* wurtzite ZnO (space group P6_3mc, No. 186), V_Zn–Ag_Zn pair, charge +1, spin 1, about C1 symmetry, nucleus: O with 3 Zn at 2.02 to 2.03 Å, 3.65 Å from the atom with the most spin: PBEsol on HSE06 geometries (remark: the ground state is unsure) isotropic ¹⁷O HFCC -7.76 MHz, anisotropic ¹⁷O hyperfine coupling constant b (A∥ = a + 2b) -24.8 MHz, electric quadrupole interaction constant eQV_zz/h of O-17 -2.06 MHz, ∫(ρ↑ − ρ↓) dV over the atom's Voronoi cell 0.383 electrons
* α-quartz SiO2 (space group P3_221, No. 154), O_i–S_O pair, charge -1, spin 1/2, about C1 symmetry, nucleus: O with 2 Si at 1.59 to 1.77 Å, part of the defect, 2.4 Å from the atom with the most spin: hybrid DFT (HSE06) (remark: this charge is never the stable one) isotropic ¹⁷O HFCC -40.7 MHz, anisotropic ¹⁷O hyperfine coupling constant b (A∥ = a + 2b) -32.4 MHz, ∫(ρ↑ − ρ↓) dV over the atom's Voronoi cell 0.184 electrons, atomic s spin population ρs (PAW sphere) 0.006 electrons, Np↑ − Np↓ in the atom's PAW sphere 0.158 electrons
* alpha-quartz GeO2, Hf_Ge–Al_Ge pair, charge 0, spin 1/2, about C1 symmetry, nucleus: Hf with 4 O at 1.91 to 2.03 Å, part of the defect, 2.03 Å from the atom with the most spin: PBEsol on HSE06 geometries (remark: HSE06, which gave the structure, may spread the hole too far; the isotropic part lacks core polarization) isotropic component of the ¹⁷⁷Hf hyperfine tensor -19.5 MHz, ¹⁷⁷Hf anisotropic hyperfine parameter b (A∥ = a + 2b) 4.87 MHz
* Ga3AlP4 (space group P-43m, No. 215), point defect La_Ga, ordered alloy, at the chemical-potential limit that minimizes the defect formation energy, μ_La = -2.62 eV and μ_Ga = -0.05 eV referenced to the elements: r2SCAN with HSE06 band edges (remark: not converged with the cell's size; not checked against measurements) E_f(q = +1, EF = E_VBM) 2.89 eV, E_f(q = 0, EF = E_VBM) 2.93 eV, E_f(q = -2, EF = E_VBM) 8.28 eV, energy of defect formation with the Fermi level at the gap centre 2.93 eV
* monoclinic HfO2(-111), initially bare, with O replaced by 2 F at 10.7 per nm², recoil ejection of HfF5 from the surface, kick along the outward normal to the group HfF5 as a whole with ligands that it shared with its neighbours, which has 2 Hf-F and 3 F-Hf bonds to the surface and whose Hf lies 1.89 Å below the highest atom, 1.31 nm² cell at 0 K, one trajectory after a recoil of 8.789 eV, the departing fragment being the kicked atoms with any ligands that hung on them, less any that have broken away: r2SCAN molecular dynamics (remark: may be off, as the trajectory didn't conserve energy well) restoring force on the departing fragment at 23.04 fs 5.20 eV/Å, restoring force on the departing fragment at 47.04 fs 4.42 eV/Å, restoring force on the departing fragment at 80.04 fs 2.92 eV/Å, restoring force on the departing fragment at 121.62 fs 2.07 eV/Å, restoring force on the departing fragment at 177.3 fs 0.77 eV/Å, restoring force on the departing fragment at 242.74 fs 0.99 eV/Å
* hexagonal La2O3 (space group P-3m1), Al on La's site, charge -1, Cs but nearly C3v symmetry, local vibrational mode: the 4th highest of 4, mainly a stretch of O-Al: DFT (r2SCAN) (remark: its lab check passed, but had no case like this) Δω_harm (¹⁶O → ¹⁸O at an O site 1.81 Å from the defect Al) -11.5 cm^-1
* Ni at the Σ9 (114)[1-10] symmetric tilt boundary in face-centred cubic Rh, occupying Rh lattice sites, 0.82 solutes per nm²: DFT (PBEsol) (remark: the functionals differ on the solute's moment) Ni solute magnetic moment 0.00 μ_B
* (01-12) GaF3 at the fivefold site, reaction Ga* + 3 F* + CF3COOH(g) → Ga vacancy + GaF2(CF3COO)(g) + HF(g) at a top Ga atom (originally bonded to 5 F), 2.01 nm² supercell: r2SCAN+rVV10 (remark: this method missed its lab check on which materials etch) ΔE_overall per atom removed 4.41 eV
* H in place of one Si atom 0.5 Å below the Si/Ti-terminated C54-TiSi2(131) surface, axes a < b < c, H sits at the side of the vacancy, whose formation is included: RPBE on rescaled rev-vdW-DF2 geometries (remark: the same calculation in rev-vdW-DF2 missed its lab check on pure metals) substitution energy E_sub, H on Si site, μ_H = ½ μ(H2, gas), μ_Si = μ(bulk Si) 1.31 eV, segregation energy E_seg with respect to the same type of site at a depth of 4.6 Å (negative if this site is favoured) -0.89 eV
* reaction Ir(hfac)(CO)2* → Ir(CO)2* + hfac* on Ir(111) precovered with 11.2 Al per nm², 1.61 nm² cell, hfac: hexafluoroacetylacetonate: RPBE//rev-vdW-DF2 (remark: the surface itself rearranges; the search may have missed a lower arrangement of the layer; the saddle is mainly another motion than the bond's breaking; further bonds break past the saddle) ETS relative to the gas-phase reactant -3.36 eV
* amorphous Ga-Zn mixed oxide with a molar Ga-to-Zn ratio of 1:2, O atom (of those within 4 Å) whose 1s level changes most at an O vacancy (charge +2): LAK with a full core hole on r2SCAN geometries (remark: such values missed their lab check; a learned potential made the glass; most sites include a lasting rearrangement of the glass) O K-edge XANES onset at 0.25 Mb (mean of the 6 sites with 1 Ga and 2 Zn nearest neighbours, broadened by 1 eV, energy scale aligned to the measured ZnO peak) 531.60 eV, O K-edge XANES onset at 0.25 Mb (mean of the 10 sites with 1 Ga and 3 Zn nearest neighbours, broadened by 1 eV, energy scale aligned to the measured ZnO peak) 532.07 eV, normalized first moment of the O K-edge absorption spectrum over 528–548 eV (1 eV broadening, calibrated to the measured ZnO peak, 31-site average) 538.55 eV, lowest of 31 site-resolved oxygen K-edge absorption centroids (taken from 528 to 548 eV, spectra broadened by 1 eV and calibrated to the experimental ZnO peak) 538.05 eV, O K-edge XANES centroid energy (max. of 31 sites, range 528–548 eV, broadening 1 eV, calibrated to the expt. ZnO peak) 539.02 eV, 1-standard-deviation spread in the center of gravity of the O K-edge absorption spectrum over 31 sites 0.23 eV
* adsorbed MoBr4 on Si-terminated Mo3Si(110) carrying 7.4 pre-adsorbed Br per nm², supercell area of 1.35 nm²: rev-vdW-DF2 (remark: this method missed its lab check on clean surfaces) energy of adsorption (negative = exothermic) -0.44 eV
* aqueous Si-Br hydrolysis on post-halogen-etch Si (Si(SiH3)3-Br cluster) with H3O⁺ as the acid, associative pathway, 2 additional explicit waters, etchant concentration 1 mol/L: PBE0-D3(BJ)/SMD//B3LYP-D4 (remark: this method missed its lab check; rough, as its top isn't a saddle; probably too high, as the hydronium must stay beside the bond) overall free-energy barrier ΔG‡ (25 °C, largest climb from the reactants or any earlier minimum) 81.9 kJ/mol, log10(k_Eyring/s⁻¹) per bond at 25 °C with 1 mol/L etchant -1.6
* zinc-blende GaAs (space group F-43m, No. 216), N_As–Cu_Ga pair, charge -2, C3v symmetry, local vibrational mode: the highest of 2, 2-fold degenerate: RPBE at r2SCAN's lattice harmonic frequency calculated in the 64-atom host supercell with one k-point 512 cm^-1
* reaction Al(CH3CH(CH2)CH3)2* + Ni(tmeda)Cl2* → Al(CH3CH(CH2)CH3)2Cl* + Ni(tmeda)Cl* on Al/Ni-terminated NiAl(110), tmeda: tetramethylethylenediamine: rev-vdW-DF2 (remark: this method puts whole depositions too far uphill) ΔrE for separately adsorbed species -1.15 eV
* bixbyite In2O3 (space group Ia-3), Na on In's site, on the In site with 6 O neighbours at a mean 2.19 Å, net spin 1 μB at charge +1 and 0 μB at charge 0: hybrid DFT (HSE06) (remark: the same atoms are lower as another defect; the host itself traps this carrier about as well) (0/+) donor level above the valence band 0.44 eV, (0/+) donor level below the conduction band 2.17 eV